DFT results

We ran r²SCAN on the neutral selenium vacancy (VSe) in a sheet of Ga2TeSe (calculated in a cell of 32 atoms) and found that its conduction band minimum below the vacuum level is 4.57 eV.